{"formula": "fluorinated α-Al2O3(0001), with 10.2 F per nm²", "case": "reaction Al(CH3)3* → Al vacancy + Al(CH3)3(g) at a top Al atom (originally bonded to 3 F and 3 O), in a rebuilt form of the surface, 1.37 nm² cell", "xc": "ωB97M-V//r2SCAN+rVV10", "remark": "not checked against measurements; a state may be metastable; the starting site has a lower form; the surface has many rebuilt forms, and lower ones may exist", "desorption energy of the etch product [eV]": 3.21}
{"formula": "amorphous HfO2 with 6.7 F per nm²", "case": "reaction Hf(TMEDA)* + 4 F* → Hf vacancy + HfF4(TMEDA)(g) (TMEDA = tetramethylethylenediamine) at a top Hf atom (originally bonded to 5 F and 1 O), 1.19 nm² cell", "xc": "ωB97M-V//r2SCAN+rVV10", "remark": "not checked against measurements; a state may be metastable; one patch of a glass that a learned potential made; the surface is metastable, as it has a lower form", "desorption energy of the etch product [eV]": 4.46}
{"formula": "amorphous AlOF model", "case": "reaction Al(NMe2)3* → Al vacancy + Al(NMe2)3(g) at a top Al atom (originally bonded to 4 F and 2 O), rebuilt surface, 1.39 nm² simulation cell", "xc": "r2SCAN+rVV10", "remark": "not checked against measurements; a state may be metastable; one site of one small amorphous model", "desorption energy of the etch product [eV]": 3.92}
{"formula": "sixfold-coordinated site on GaF3(01-12)", "case": "reaction Ga(CH3)2* + F* → Ga vacancy + GaF(CH3)2(g) at a top Ga atom (originally bonded to 6 F), surface unit cell of 2.01 nm²", "xc": "rev-vdW-DF2//r2SCAN+rVV10", "remark": "not checked against measurements; a state may be metastable", "desorption energy of the etch product [eV]": 2.82}
{"formula": "m-HfO2(-111) fluorinated to 18.3 F per nm²", "case": "reaction HfBr3* + F* → Hf vacancy + HfFBr3(g) at a top Hf atom (originally bonded to already come out onto the surface, 6.3 Å from its site, and has 6 F), rebuilt surface, 1.31 nm² simulation cell", "xc": "rev-vdW-DF2//r2SCAN+rVV10", "remark": "not checked against measurements; the surface has many rebuilt forms, and lower ones may exist; the surface is metastable, as it has a lower form", "desorption energy of the etch product [eV]": 2.32}
{"formula": "HfF4 surface with (100) orientation", "case": "reaction HfBr* + 3 F* → Hf vacancy + HfF3Br(g) at a top Hf atom (originally bonded to 6 F), surface unit cell of 1.52 nm²", "xc": "r2SCAN+rVV10", "remark": "not checked against measurements", "desorption energy of the etch product [eV]": 3.58}
{"formula": "β-ZrF4(100)", "case": "reaction ZrCl2* + 2 F* → Zr vacancy + ZrF2Cl2(g) at a top Zr atom (originally bonded to 6 F), 1.54 nm² cell", "xc": "r2SCAN+rVV10", "remark": "not checked against measurements", "desorption energy of the etch product [eV]": 3.25}
{"formula": "bare (111) facet of bixbyite-structured In2O3", "case": "reaction In(Me2amd)3* + 3 H* (on O) → In vacancy holding 3 H + In(Me2amd)3(g) (Me2amd = N,N'-dimethylacetamidinate) at a top In atom (originally bonded to 5 O), surface unit cell of 1.78 nm²", "xc": "r2SCAN+rVV10", "remark": "not checked against measurements; a state may be metastable", "desorption energy of the etch product [eV]": 3.46}
{"formula": "clean wurtzite ZnO(10-10) surface", "case": "reaction Zn(CH3COO)2* + 2 H* (on O) → Zn vacancy holding 2 H + Zn(CH3COO)2(g) at a top Zn atom (originally bonded to 3 O), surface unit cell of 1.34 nm²", "xc": "r2SCAN+rVV10", "remark": "not checked against measurements; a state may be metastable", "desorption energy of the etch product [eV]": 3.77}
{"formula": "clean rutile TiO2(110) surface", "case": "reaction Ti(OCH3)4* + 4 H* (on O) → Ti vacancy holding 4 H + Ti(OCH3)4(g) at a top Ti atom (originally bonded to 5 O), surface unit cell of 1.15 nm²", "xc": "ωB97M-V//r2SCAN+rVV10", "remark": "not checked against measurements; a state may be metastable; sensitive to the slab's thickness", "desorption energy of the etch product [eV]": 3.34}
{"formula": "amorphous AlF3", "case": "reaction Al(Me2amd)3* → Al vacancy + Al(Me2amd)3(g) (Me2amd = N,N'-dimethylacetamidinate) at a top Al atom (originally bonded to 5 F), 1.39 nm² cell", "xc": "ωB97M-V//r2SCAN+rVV10", "remark": "not checked against measurements; a state may be metastable; one site of one small amorphous model", "desorption energy of the etch product [eV]": 3.97}
{"formula": "YF3 surface with (010) orientation", "case": "reaction Y(acac)3* → Y vacancy + Y(acac)3(g) at a top Y atom (originally bonded to 8 F), surface unit cell of 1.66 nm²", "xc": "r2SCAN+rVV10", "remark": "not checked against measurements; a state may be metastable", "desorption energy of the etch product [eV]": 4.75}